With RPBE, we obtain for volume diffusion of nitrogen in iridium (remark: the same calculation in r2SCAN missed its lab check) a N interstitial migration energy barrier of 2.01 eV.
With ωB97M-V//r2SCAN+rVV10, we obtain for the reaction O-Zr(NMe2)3* + H2O → O-Zr(NMe2)2(OH)* + HNMe2 (co-reactant's ligand exchange; following O-H* + Zr(NMe2)4 → O-Zr(NMe2)3* + HNMe2; the grafted Zr is bonded to two O and one OH of the surface) on amorphous Ta2O5 with 4.7 OH groups per square nanometer (cell cross-section 1.27 nm² parallel to the surface) (remark: r2SCAN+rVV10 missed its lab check on barriers; a higher saddle may lie on the way; one patch of a glass that a learned potential made; other bonds change too; the reference surface relaxed to a lower form; the starting fragment isn't quite the equation's) an activation energy of the reverse reaction starting from the adsorbed products of 2.02 eV and a max(Ej − Ei) over all states i and later states j of the reaction path, including the desorbed state of 0.90 eV.
With HSE06 on r2SCAN geometries, we obtain for Zn on Ga's site at the Ga core of the 30° Shockley partial in GaP (F-43m) (Burgers vector 1/6⟨112⟩, line along ⟨110⟩, glide plane (111), core structure: glide set, with its core atoms paired along the line, one defect per 15.4 Å of line) (remark: the same calculation in r2SCAN missed its lab check in Si; only the best place tried, as it's hardly bound or is repelled; includes the potential of a charged line, which depends on the cell) an Eb to the dislocation (Eb > 0 attractive), EF at midgap, q_core = +1, q_bulk = -1 of 0.19 eV.
Calculations on the transition state for diffusion of H into the Si/Ti-terminated C54-TiSi2(131) surface (axes a < b < c, 1.4 H atoms/nm², between its most stable site on the surface and that up to 2.15 Å deep) with rev-vdW-DF2 yield a height of H relative to the top atomic plane of the clean surface of -1.30 Å, a shortest H–Si distance of 1.70 Å, a shortest H–Ti distance of 1.90 Å and a H Bader charge of -0.54 e.
With r²SCAN, we obtain for an O atom (bonded to 1 In and 3 Zn; 3.36 Å from the defect) at interstitial H (charge +1; as a hydroxyl; nearest metals Zn at 2.4 Å, Zn at 2.4 Å, Zn at 2.6 Å, In at 2.6 Å and In at 2.9 Å) in amorphous indium zinc oxide with an atomic In:Zn ratio of 1:3 (remark: not checked against measurements; a learned potential made the glass; without the cell's charged background, about 0.2 eV higher per unit of positive charge; with the core hole its sign may differ) an O 1s binding energy shift without final-state effects, relative to the O average in the defect-free film of 0.09 eV and an initial-state ΔBE(O 1s) vs. the same atom without the defect of 0.05 eV.
Calculations on the gas-phase dissociation PtMe2(PMe3)⁺ → PtMe2⁺ + PMe3 with ωB97M-V//ωB97X-D3(BJ) (remark: not checked against measurements) yield an energy of dissociation at 0 K of 2.92 eV.
With r2SCAN-D4//ωB97X-D3(BJ), we obtain for the gas-phase ion-pair formation e⁻ + InCl2(iPr-amd) → InCl(iPr-amd)⁺ + Cl⁻ + e⁻ (iPr-amd: N,N'-diisopropylacetamidinato) (remark: not checked against measurements) a thermodynamic threshold (T = 0 K) of 6.74 eV.
Calculations on a near-interface arsenic vacancy at the Al2O3/In0.5Ga0.5As(001) interface with cation termination (d = 4.9 Å from interface 1 on the In0.5Ga0.5As side, upper In0.5Ga0.5As (001) face with cation termination contacting Al2O3, 2×Ga + 2×In coordination) with HSE06 (remark: one site in one model; one charge is only metastable; includes a wider rearrangement of the stack; not converged with the cell's size; this method missed its lab check; includes rebonding) yield a defect transition level above the valence band of In0.5Ga0.5As for charge +2 → +1, without lattice relaxation after the transition of 0.28 eV, an E_rel (q: +2 → +1, after the vertical transition) of 0.84 eV and a ΔQ = (Σ mi ΔR_i²)^½ between charge states +2 and +1 of 12.6 amu^½ Å.
Calculations on the Ag_Zn-Sn_Zn associate in wurtzite ZnO (P63mc) (q = +1) with r²SCAN (remark: such values missed their lab check) yield an initial-state O 1s BE shift vs. the perfect crystal (avg. of 2 atoms, 4.9 Å from defect center) of 0.61 eV.
Calculations on the reaction In-O + NH3 → In-NH2 + H-O of one molecule with one In-O bond in In2O3 glass (one representative scissile bond (2.16 Å), attacked In centre bound to 6 O, leaving-group O bound to 4 In at 100°, 110° and 127° to the scissile bond) with r2SCAN+rVV10 (remark: this method missed its lab check on reaction energies; a learned potential made the glass; other bonds change too; the search is unsure in glasses with a metal) yield a Gibbs free energy of reaction at 25 °C with each gas at 1 bar of 2.53 eV, a Gibbs free energy of reaction at 400 °C with each gas at 1 bar of 3.21 eV and a Gibbs free energy of reaction at 900 °C with each gas at 1 bar of 4.08 eV.
Calculations on the elementary step Si3H8* ⟶ SiH3SiH2* + SiH3* on NiSi2(111) (Si termination) precovered with 5.2 CH2CHCH2/nm² (1.15 nm² of surface per periodic cell) with r2SCAN+rVV10//rev-vdW-DF2 (remark: the same calculation in rev-vdW-DF2 missed its lab check on clean surfaces' barriers; the surface itself rearranges; the layer has a lower arrangement that the search missed; the search may have missed a lower arrangement of the layer; no saddle, and the path may rise further) yield an energy of the highest point on the proposed path relative to the adsorbed reactant of 2.89 eV.
With r2SCAN+rVV10, we obtain for the band of the antisymmetric Ga-C stretch of CH3 bonded to Ga (one mode per cell) at the reacting site after the step Ga(CH3)3(g) → Ga(CH3)2* + CH3* (at two bonded surface atoms (bare Si and bare Si)) on otherwise H-covered Si(110) (1.3 nm² cell) (remark: the product may have lower forms) an average length of the bonds undergoing the stretching vibration of 1.969 Å and an axial component of the bond's Cartesian interatomic force constant of 11.2 eV/Å².